formula	system	method	remark	Ti 2p3/2 binding energy (referenced to the Fermi level, calibrated to one measured line) [eV]
clean TiN(100) surface	surface Ti atom (bonded to 5 N, and to F of the adsorbate; level with the adsorbate-free surface's top heavy atom; Ti-N 2.03 to 2.24 Å, Ti-adsorbate F 2.03 Å; one of 2 alike) beside intact adsorbed WF6, coverage 0.86 per nm²	r²SCAN ΔSCF on r²SCAN+rVV10 geometries	its lab check passed, but had no case like this; its calibration, in a metal, may not carry over	455.09
clean C54-TiSi2(001)	surface Ti atom (bonded to 8 Si, and to S of the adsorbate; level with the adsorbate-free surface's top heavy atom) beside intact adsorbed BuSH, coverage 0.64 per nm²	RPBE ΔSCF on r²SCAN+rVV10 geometries	its lab check passed, but had no case like this; the thin slab distorts; the surface is metastable, as it has a lower form; its calibration, in a metal, may not carry over	453.86